Simulation summary

monoclinic gallium sesquioxide, V_Ga, charge -1, spin 1, on the Ga site with 4 O at a mean 1.84 Å, about C2h symmetry, nucleus: Ga with 6 O at 1.97 to 2.03 Å, part of the defect, 3.72 Å from the atom with the most spin
functional: PBEsol on HSE06 geometries
remark: the isotropic part lacks core polarization
isotropic hyperfine parameter a(⁶⁹Ga): -10.7 MHz
b(⁶⁹Ga) (axial hf term, A∥ = a + 2b): 0.33 MHz

wurtzite gallium mononitride, F_N-V_Ga pair, charge +1, spin 1, about Cs symmetry, nucleus: Ga with 4 N at 1.87 to 1.98 Å, 4.68 Å from the atom with the most spin
functional: HSE06
remark: the ground state is unsure; the isotropic part lacks core polarization
isotropic hyperfine parameter a(⁶⁹Ga): -10.4 MHz
b(⁶⁹Ga) (axial hf term, A∥ = a + 2b): 0.75 MHz

InGaZnO4 (P2/m), Ga on Zn's site next to N on O's site, Ga and Zn ordered in rows, charge +1, spin 1/2, on the O site with 2 Ga and 2 Zn at a mean 2.03 Å, about Cs symmetry, nucleus: Ga with 3 O at 1.86 to 1.91 Å and 1 N at 1.93 Å, part of the defect, 1.93 Å from the atom with the most spin
functional: HSE06
remark: the isotropic part lacks core polarization
isotropic hyperfine parameter a(⁶⁹Ga): -122 MHz
b(⁶⁹Ga) (axial hf term, A∥ = a + 2b): 1.81 MHz